DFT results

* ferroelectric Pca2_1 Hf<sub>0.5</sub>Zr<sub>0.5</sub>O<sub>2</sub>(001) film sandwiched between Mo(110) electrodes under short-circuit conditions, 8 cation planes, ordered alloy film, bcc Mo strained in-plane to the film, monodomain with abrupt interfaces, P from cubic fluorite, top electrode's first atomic layer swapped entirely for Al: LDA on r2SCAN+rVV10 geometries (remark: not checked against measurements; an electrode reconstructed) change in mean electron barrier of both interfaces on polarization reversal (P<sub>up</sub> − P<sub>down</sub>) -0.29 eV, [E(P↑) − E(P↓)]/A 0.42 J/m²
* diamond-cubic Ge (Fd-3m), In on Ge's site next to S on Ge's site, at the measured lattice, charge 0, spin 1/2, about C3v symmetry, nucleus: Ge with 4 Ge at 2.45 Å, 7.93 Å from the atom with the most spin, mean of 6 alike: DFT-HSE06 (remark: the cell is far too small for this state; sensitive to the k-mesh; the isotropic part lacks core polarization) smallest-magnitude principal value of the ⁷³Ge hyperfine tensor -11.8 MHz, intermediate-magnitude principal value of the ⁷³Ge hyperfine tensor -12.0 MHz, principal component of A(⁷³Ge) with the largest absolute value -12.6 MHz
* cubic Y2O3 (Ia-3), Al on Y's site next to F on O's site, charge -1, C1 symmetry, local vibrational mode: the highest of 2: HSE06 at r2SCAN's lattice (remark: its lab check passed, but had no case like this; the structure may be metastable in r2SCAN) harmonic vibrational frequency 653 cm^-1
* AlAs (space group F-43m) doped with 6.8×10²⁰ cm⁻³ Se occupying 3.12% of the As sublattice, periodic dopants in the neutral charge state, lattice vectors of the r2SCAN-relaxed undoped host, spin-orbit effects omitted: LAK on r2SCAN geometries (remark: not checked against measurements) Fermi level position above the CBM (pristine host, same electron density, compensating jellium) 0.300 eV
* HfO<sub>2</sub>(-111) (monoclinic, hydroxylated, terminal OH 2.3/nm², bridging OH 2.3/nm²), band of the O-H stretch of hydrogen-bonded OH bonded to two Hf (one mode per cell) at the reacting site before the step O-H* + AlEt3 → O-AlEt2* + C2H6, cell covering 1.3 square nanometres: DFT-PBEsol average length of the stretching bonds 1.029 Å
* adsorbate-free Co(0001), Al atom (in CH3Al; bonded to C, and to 3 Co of the surface) of reacted AlMeCl2 (split into CH3Al (on Co) and 2 × Cl (on Co)), surface concentration Γ = 1.19 nm⁻²: PBEsol ΔSCF on r2SCAN+rVV10 geometries (remark: its lab check passed, but had no case like this; its calibration, in a metal, may not carry over; other products may be lower) BE(Al 2p3/2) relative to the Fermi edge with single-line experimental calibration 72.53 eV
* β-Ga<sub>2</sub>O<sub>3</sub> (C2/m), vanadium incorporated on the Ga sublattice, at the Ga site with 6 O neighbors (average distance 2.00 Å), spin moment 1 μB in the +1 charge state and 2 μB in the 0 charge state: DFT-HSE06 generalised configuration coordinate offset ΔQ between the +1 and 0 charge states 1.40 amu^½ Å, maximum displacement of any atom between the q = +1 and q = 0 geometries 0.11 Å
* diffusion of the pair of substitutional Al and a vacancy on Si sites along the Σ11 (113)[1-10] symmetric tilt grain boundary in fluorite NiSi2: DFT-r2SCAN (remark: not checked against measurements) segregation energy referenced to the identical defect in bulk NiSi<sub>2</sub> (negative values favor segregation) -0.54 eV
* TiAl (P4/mmm), freestanding 3.01 nm thick membrane with (111) surface orientation, made, 13-atomic-layer film, indexed in the four-atom cell setting: RPBE on rescaled r2SCAN geometries (remark: functionals differ widely on its moments) density of states at the Fermi level 0.885 states/(eV atom)
* HfZrO4 (Pc), W on Hf's site next to a vacancy of Zr, polar orthorhombic phase, Hf and Zr in alternate (001) planes, charge -3, spin 1/2, about C1 symmetry: r2SCAN on HSE06 geometries N↑ − N↓ summed over all Hf atoms 0.01 electrons, N↑ − N↓ summed over all O atoms 0.21 electrons, N↑ − N↓ summed over all W atoms 0.74 electrons, N↑ − N↓ summed over all Zr atoms 0.04 electrons
* TaCl<sub>5</sub> on clean Pd(111), non-dissociative adsorption, θ = 0.95 nm⁻²: r2SCAN+rVV10 Bader charge on the adsorbate (net, positive for electron loss) -0.26 e, ΔΦ<sub>ads</sub> 0.42 eV
* wurtzite AlN (P63mc), Zn on Al's site next to interstitial H, charge +1, spin 1/2, about Cs symmetry, nucleus: Al with 4 N at 1.88 to 1.90 Å, 4.94 Å from the atom with the most spin, mean of 2 alike: DFT-HSE06 ²⁷Al quadrupolar coupling constant -1.87 MHz, asymmetry parameter of the electric-field-gradient (EFG) tensor 0.26, atomic spin population (Voronoi partitioning) 0.004 electrons, l = 1 component of the spin population in the atom's PAW sphere 0.003 electrons, d contribution to the site's PAW-sphere spin magnetisation 0.003 electrons
* oxidation of the Si–Si bond in the silicon cluster model SiH(SiH<sub>3</sub>)<sub>2</sub>-SiH<sub>3</sub> by HO<sub>2</sub>⁻ in aqueous solution, stepwise oxidation, etchant concentration 1 mol/L, no extra explicit H2O: LC-ωPBE-D3(BJ)/SMD//B3LYP-D4 (remark: this method missed its lab check; the change with temperature is unreliable; with so few waters the barrier may be far off) log10(k<sub>Eyring</sub>/s⁻¹) per bond at 80 °C with 1 mol/L etchant 5.5
* 4H-SiC, Mg<sub>Si</sub>-Mg<sub>Si</sub> pair, 4H polytype, charge +1, spin 5/2, on the hexagonal site of Si and the quasi-cubic site of Si, about Cs symmetry, nucleus: Mg with 4 C at 2.08 to 2.13 Å, part of the defect, 2.08 Å from the atom with the most spin, mean of 2 alike: r2SCAN on HSE06 geometries (remark: the isotropic part lacks core polarization) A<sub>iso</sub>(²⁵Mg) 2.95 MHz, b(²⁵Mg) = (A∥ − a)/2 0.42 MHz
* α-Bi<sub>2</sub>Te<sub>3</sub>, point defect O<sub>Te</sub>, 6c site, 3 Bi and 2 Te neighbors at an average distance of 3.36 Å: r2SCAN+rVV10 Bader charge of the O atom in charge state 0 -1.17 e
* Si impurity at the Σ9 (114)[1-10] symmetric tilt grain boundary in face-centered cubic Cu, site of lowest segregation energy, one solute atom per 1.08 nm²: DFT-r2SCAN smallest Si-Cu spacing around the Si solute 2.41 Å, net Bader charge of the Si solute 0.10 e, Voronoi volume of the Si solute 11.3 Å³